crystal  case  method  remark  result
SrTiO3 perovskite (1 Mg_Ti + 1 O vacancy per 8 f.u.)  lowest-energy configuration found, zero stress, space group P1, pseudocubic axes with a ≤ b ≤ c  r²SCAN+rVV10  not checked against measurements; its symmetry isn't settled; omits the quantum motion that keeps real SrTiO3 non-polar; includes local shifts around the defects  average polar displacement of Ti along a 0.020 angstrom; mean polar off-centring of titanium along the b axis 0.017 angstrom; average polar shift of Ti in the c direction 0.001 angstrom
H2O on InP(100) (2×2) with P dimers each bearing a single H  non-dissociative adsorption, θ = 0.72 nm⁻²  r²SCAN+rVV10  not checked against measurements  adsorption energy (negative if bound) -0.43 eV